With r2SCAN+rVV10, we obtain for the etch step (*Ge)2(*GeI)GeI + HI(g) → (*Ge)2GeI2 + *GeHI (HI breaking the Ge-Ge dimer bond) on Ge(100)-(2×1), with one I on each dimer atom (1.28 nm² cell) a r(Ge–I) (newly formed bond, product) of 2.57 Å and a r(Ge–H) (newly formed bond, product) of 1.54 Å.